1. Y2PTe (P63/mmc), Sc substituting for Y, 1 in 16: HSE06 DOS within ~0.4 eV of EF 0.341 states/eV per atom